Simulation summary

α-cristobalite SiO2(101) with 4.9 single silanols per nm², reaction O-Ni(iPr-amd)* + H2O + H2O → O-Ni(OH)* + HiPr-amd + H2O (co-reactant's ligand exchange; following O-H* + Ni(iPr-amd)2 → O-Ni(iPr-amd)* + HiPr-amd; the grafted Ni is bonded to one O and one OH of the surface; iPr-amd = N,N'-diisopropylacetamidinato), 1.63 nm² cell by transition-state theory on ωB97M-V//r2SCAN+rVV10 (remark: r2SCAN+rVV10 missed its lab check on barriers; a higher saddle may lie on the way; a spin crossing wasn't calculated; the products lie above the transition state; the reference surface isn't in its lowest form; the reference surface relaxed to a lower form) => log k (base 10, s⁻¹) referenced to the adsorbed state, T = 100 °C 6.2, log k (base 10, s⁻¹) referenced to the adsorbed state, T = 200 °C 7.7, log k (base 10, s⁻¹) referenced to the adsorbed state, T = 300 °C 8.7, log k (base 10, s⁻¹) referenced to the adsorbed state, T = 400 °C 9.4
bare rutile TiO2(110), reaction InMe3 → InMe2* + Me* (dissociative adsorption), 1.15 nm² cell by transition-state theory on rev-vdW-DF2//r2SCAN+rVV10 (remark: r2SCAN+rVV10 missed its lab check on barriers; sensitive to the slab's thickness) => log k (base 10, s⁻¹) referenced to the adsorbed state, T = 100 °C 11.4, log k (base 10, s⁻¹) referenced to the adsorbed state, T = 200 °C 11.7, log k (base 10, s⁻¹) referenced to the adsorbed state, T = 300 °C 11.9, log k (base 10, s⁻¹) referenced to the adsorbed state, T = 400 °C 12.0
otherwise clean 2×2 adatom reconstruction of Ge(111), reaction CH3* + H* → CH4(g) (recombinative desorption) at an adatom and the nearest rest atom (Ge-CH3 and Sn-H), 1.66 nm² cell by transition-state theory on HSE06-D3(BJ)//r2SCAN+rVV10 (remark: r2SCAN+rVV10 missed its lab check on barriers) => decadic logarithm of the kinetic constant for passing over the barrier, k in s⁻¹, at 300 °C -6.6, decadic logarithm of the kinetic constant for passing over the barrier, k in s⁻¹, at 400 °C -3.6, decadic logarithm of the kinetic constant for passing over the barrier, k in s⁻¹, at 500 °C -1.5
Ge(001) 2×1 surface without co-adsorbates, reaction CH3* → CH2* + H* (decomposition of an adsorbed fragment; the group's H moves to a surface Ge atom that is bonded to its site, and its C atom bonds to a surface Ge atom that is bonded to its site) at neighbouring atoms of two dimers in one row (Ge-CH3 and Ge-H), 2.56 nm² cell by transition-state theory on r2SCAN+rVV10 (remark: this method missed its lab check on barriers) => decadic logarithm of the kinetic constant for passing over the barrier, k in s⁻¹, at 300 °C -2.8, decadic logarithm of the kinetic constant for passing over the barrier, k in s⁻¹, at 400 °C -0.6, decadic logarithm of the kinetic constant for passing over the barrier, k in s⁻¹, at 500 °C 1.1
H-terminated Si(001)-(2×1) with rebonded SB steps, reaction H* + H* → H2(g) (recombinative desorption) at the two atoms of the upper terrace's last dimer (Si-H and Ge-H), 4.73 nm² cell by transition-state theory on RPBE//r2SCAN+rVV10 (remark: r2SCAN+rVV10 missed its lab check on barriers) => decadic logarithm of the kinetic constant for passing over the barrier, k in s⁻¹, at 400 °C -1.1, decadic logarithm of the kinetic constant for passing over the barrier, k in s⁻¹, at 600 °C 2.3, decadic logarithm of the kinetic constant for passing over the barrier, k in s⁻¹, at 800 °C 4.4, decadic logarithm of the kinetic constant for passing over the barrier, k in s⁻¹, at 1000 °C 5.9
monoclinic HfO2(-111) bearing 2.3 terminal OH and 2.3 bridging OH per nm² (hydroxylated), reaction OH* + tBuOH → OtBu* + H2O (surface group's replacement), 1.31 nm² cell by transition-state theory on r2SCAN+rVV10 (remark: not checked against measurements; a lower path may exist; the barrier may be largely the molecule's release from another site; the products lie above the transition state) => decadic logarithm of the unimolecular rate constant (s⁻¹) for reaction of the adsorbed complex at 100 °C 8.4, decadic logarithm of the unimolecular rate constant (s⁻¹) for reaction of the adsorbed complex at 200 °C 9.4, decadic logarithm of the unimolecular rate constant (s⁻¹) for reaction of the adsorbed complex at 300 °C 10.1, decadic logarithm of the unimolecular rate constant (s⁻¹) for reaction of the adsorbed complex at 400 °C 10.5
β2(2×4) reconstruction of otherwise bare GaAs(001), reaction Al(CH3)2* → AlCH3* + CH3* (decomposition of an adsorbed fragment; the group's CH3 moves to a surface Ga atom that is two bonds from its site, and its Al atom bonds to a surface As atom that is bonded to its site) at a threefold atom at the trench's edge and the dimer atom that it bears (Ga-CH3 and As-Al(CH3)2), 2.55 nm² cell by transition-state theory on rev-vdW-DF2//r2SCAN+rVV10 (remark: r2SCAN+rVV10 missed its lab check on barriers; the surface rearranged as it relaxed) => decadic logarithm of the kinetic constant for passing over the barrier, k in s⁻¹, at 400 °C 3.7, decadic logarithm of the kinetic constant for passing over the barrier, k in s⁻¹, at 550 °C 5.3, decadic logarithm of the kinetic constant for passing over the barrier, k in s⁻¹, at 700 °C 6.3
bare Cu(110), reaction H2O → OH* + H* (dissociative adsorption), 1.08 nm² cell by transition-state theory on rev-vdW-DF2//r2SCAN+rVV10 (remark: r2SCAN+rVV10 missed its lab check on barriers) => log k (base 10, s⁻¹) referenced to the adsorbed state, T = 300 °C 7.2, log k (base 10, s⁻¹) referenced to the adsorbed state, T = 400 °C 7.9
β-Si3N4(0001) with 6.0 NH2 and 6.0 NH per nm², reaction N-H* + GeMe4 → N-GeMe3* + CH4 (first ligand exchange), 1.50 nm² cell by transition-state theory on HSE06-D3(BJ)//r2SCAN+rVV10 with a ωB97M-V cluster correction (remark: r2SCAN+rVV10 missed its lab check on barriers) => decadic logarithm of the unimolecular rate constant (s⁻¹) for reaction of the adsorbed complex at 100 °C -21.3, decadic logarithm of the unimolecular rate constant (s⁻¹) for reaction of the adsorbed complex at 200 °C -14.2, decadic logarithm of the unimolecular rate constant (s⁻¹) for reaction of the adsorbed complex at 300 °C -9.6, decadic logarithm of the unimolecular rate constant (s⁻¹) for reaction of the adsorbed complex at 400 °C -6.4
hydroxylated bixbyite Y2O3(111) with 3.1 bridging OH/nm², reaction O-Y(MeCp)2* + H2O → O-Y(MeCp)(OH)* + MeCpH (co-reactant's ligand exchange; following O-H* + Y(MeCp)3 → O-Y(MeCp)2* + MeCpH; the grafted Y is bonded to one O and one OH of the surface), 1.94 nm² cell by transition-state theory on r2SCAN+rVV10 (remark: this method missed its lab check on barriers; the barrier may be largely the molecule's release from another site; the products lie above the transition state) => log k (base 10, s⁻¹) referenced to the adsorbed state, T = 400 °C 6.3
otherwise H-covered Si(110), reaction Si3H8(g) → Si2H5* + SiH3* (dissociative adsorption) at two top atoms that face each other across a trough (bare Si and bare Si), 1.25 nm² cell by transition-state theory on HSE06-D3(BJ)//r2SCAN+rVV10 (remark: r2SCAN+rVV10 missed its lab check on barriers) => log k (base 10, s⁻¹) referenced to the adsorbed state, T = 400 °C 9.2, log k (base 10, s⁻¹) referenced to the adsorbed state, T = 600 °C 10.1, log k (base 10, s⁻¹) referenced to the adsorbed state, T = 800 °C 10.6, log k (base 10, s⁻¹) referenced to the adsorbed state, T = 1000 °C 11.0
LaF3 (0001) surface, ligand transfer F* + AlH(CH3)2 → H* + AlF(CH3)2, which hands H to a top La atom (originally bonded to 9 F), 1.33 nm² cell by transition-state theory on HSE06-D3(BJ)//r2SCAN+rVV10 (remark: r2SCAN+rVV10 missed its lab check on barriers; a higher saddle may lie on the way; a lower path may exist; other bonds change too; the barrier may be largely the molecule's release from another site; the products lie above the transition state; the saddle may be that of another motion) => common logarithm of the elementary-step rate constant in s⁻¹ at 150 °C, referenced to the adsorbed state 0.8, common logarithm of the elementary-step rate constant in s⁻¹ at 250 °C, referenced to the adsorbed state 2.8, common logarithm of the elementary-step rate constant in s⁻¹ at 350 °C, referenced to the adsorbed state 4.2